Calculated properties

compound  space group  system  theory  remark  result
Ba2SF2  P-3m1  -  r²SCAN  -  minimum optical phonon frequency ω_min at the Γ point (imaginary modes negative) 75.55 cm^-1; average lattice thermal conductivity at 300 K 4.971 W m-1 K-1; phonon thermal conductivity perpendicular to the c-axis at 300 K 4.884 W m-1 K-1; κ_L,c(300 K) 5.146 W m-1 K-1; Tr(κ_L)/3 at 300 K with zero isotopic mass variance 4.986 W m-1 K-1
PbZn4Te3Se2  C2/m  -  GGA-PBEsol  -  minimum optical phonon frequency ω_min at the Γ point (imaginary modes negative) -46.40 cm^-1
tetragonal strontium copper oxide (SrCu₂O₂)  I4₁/amd  -  r²SCAN  -  minimum optical phonon frequency ω_min at the Γ point (imaginary modes negative) 56.79 cm^-1; average lattice thermal conductivity at 300 K 2.730 W m-1 K-1; phonon thermal conductivity perpendicular to the c-axis at 300 K 2.612 W m-1 K-1; κ_L,c(300 K) 2.964 W m-1 K-1; Tr(κ_L)/3 at 300 K with zero isotopic mass variance 2.742 W m-1 K-1
orthorhombic lithium magnesium bromide (Li₂MgBr₄)  Cmmm  [100]–[001] shear strain: +1.5%  HSE06  -  minimum optical phonon frequency ω_min at the Γ point (imaginary modes negative) 60.34 cm^-1
orthorhombic BaSrAg₄Ge₂Si₂  Amm2  (001) biaxial strain, ε = +1.5%  GGA-PBEsol  -  minimum optical phonon frequency ω_min at the Γ point (imaginary modes negative) 47.26 cm^-1
rhombohedral tin germanide (SnGe₄)  R3m  -1.6% uniaxial deformation along [0001]  PET-OMat-S (machine-learned potential)  -  minimum optical phonon frequency ω_min at the Γ point (imaginary modes negative) 33.03 cm^-1
orthorhombic MoAg₃ intermetallic  Pmmm  -  SG4  -  minimum optical phonon frequency ω_min at the Γ point (imaginary modes negative) 65.14 cm^-1
tetragonal barium gallium aluminum selenide (BaGaAlSe₄)  P4/nbm  (001) biaxial strain, ε = +1.5%  MACE-MPA-0 (machine-learned potential)  -  minimum optical phonon frequency ω_min at the Γ point (imaginary modes negative) 35.01 cm^-1
β-tungsten diphosphide  -  -  MACE-MPA-0 (machine-learned potential)  -  minimum optical phonon frequency ω_min at the Γ point (imaginary modes negative) 98.41 cm^-1
monoclinic CaClI  C2/m  [001] axis strained by +3%, remaining dimensions unchanged  PBEsol+D3  -  minimum optical phonon frequency ω_min at the Γ point (imaginary modes negative) 35.93 cm^-1
cubic ZrPtNi₄ intermetallic  F4̄3m  -  MACE-MPA-0 (machine-learned potential)  -  minimum optical phonon frequency ω_min at the Γ point (imaginary modes negative) 101.9 cm^-1
Sr2InO3Cl  P4/nmm  -  MACE-MPA-0+D3(BJ) (machine-learned potential)  -  minimum optical phonon frequency ω_min at the Γ point (imaginary modes negative) -73.88 cm^-1
cubic Cu₃AsSe₄  P4̄3m  at p = 0.5 GPa  GGA-PBEsol  -  minimum optical phonon frequency ω_min at the Γ point (imaginary modes negative) 58.74 cm^-1
monoclinic Sc₄GeO₈  C2/m  -  MACE-MPA-0 (machine-learned potential)  -  minimum optical phonon frequency ω_min at the Γ point (imaginary modes negative) 95.99 cm^-1
InSbSe3  Cmc21  -3% uniaxial strain along [100]  rVV10  -  minimum optical phonon frequency ω_min at the Γ point (imaginary modes negative) 22.89 cm^-1
tetragonal GdInAl₃ intermetallic  I4mm  -  HSE03  not the ground state  minimum optical phonon frequency ω_min at the Γ point (imaginary modes negative) 54.65 cm^-1